{"compound": "Hg3SnZnTe5", "space_group": "R3m", "method": "DFT-r2SCAN", "calculated energy gap [eV]": 0.00}
{"compound": "Ta4SnC2As", "space_group": "P-6m2", "system": "+2.4% biaxial strain in the (0001) plane", "method": "CHGNet 0.3.0 (machine-learned potential)", "strain energy per atom [meV/atom]": 3.682, "average in-plane stress (tensile positive) [GPa]": 1.725}
{"compound": "MgLa2FeO6", "space_group": "C2/m", "method": "SCAN", "mean density of states in a window of roughly ±0.2 eV centred on EF [states/eV per atom]": 0.413, "spin polarization near the Fermi level [%]": -100, "maximum spin magnetic moment on a single atom [μB]": 1.661}
{"compound": "V2InN", "space_group": "P6_3/mmc", "method": "DFT-r2SCAN", "remark": "doubtful: it includes the strain energy of another functional's geometry", "E_form [eV/atom]": -0.67}
{"compound": "TaRu6Al5", "space_group": "Cmmm", "method": "DFT-PBEsol", "remark": "without LO-TO splitting", "highest phonon wavenumber at q = 0 (without LO–TO splitting) [1/cm]": 348}
{"compound": "AuNiSn", "space_group": "P-62m", "system": "+1.6% biaxial strain in the (11-20) plane, other dimensions held", "method": "PET-OMAD-S (machine-learned potential)", "strain energy per atom [meV/atom]": 6.620, "average in-plane stress (tensile positive) [GPa]": 3.849}
{"compound": "Ni2Se3", "space_group": "R-3", "system": "-0.5% biaxial strain in the (0001) plane", "method": "PBEsol+DMFT", "max. long-lived d moment (PM state) [μB]": 0.142, "maximum equal-time d-shell moment [μB]": 1.088, "quasiparticle mass renormalisation": 1.241}
{"compound": "Y4Pt4Ga", "space_group": "C2/m", "method": "SevenNet-0 (machine-learned potential)", "lowest Γ-point phonon frequency excluding acoustic modes (imaginary reported as negative) [1/cm]": 50.11}